Simulation summary

Calculations on Cs3As2 [C2/c] with r2SCAN+rVV10 yield a magnetisation of 0.058 T and a spin polarisation at Fermi level of -100 %. Calculations on MnFe2CoP2 [Pmc21] with r²SCAN yield a magnetisation of 1.07 T and a spin polarisation at Fermi level of -23 %. Calculations on ScNbCo4 [F-43m] with r²SCAN yield a magnetisation of 0.64 T and a spin polarisation at Fermi level of 12 %. Calculations on Na4HgF7 [Cm] with r²SCAN yield a magnetisation of 0.071 T and a spin polarisation at Fermi level of -100 %. Calculations on NbCoNi4 [F-43m] with r²SCAN yield a magnetisation of 0.35 T and a spin polarisation at Fermi level of -5 %. Calculations on KEuCu2Te4 [P4mm] with r2SCAN+rVV10 yield a magnetisation of 0.37 T and a spin polarisation at Fermi level of 80 %. Calculations on potassium hexafluoromanganate(IV) [P63mc] with r2SCAN+U yield a magnetisation of 0.27 T. With r²SCAN, we obtain for MnRh3In2 [Cmmm] a magnetisation of 0.59 T and a spin polarisation at Fermi level of 1 %.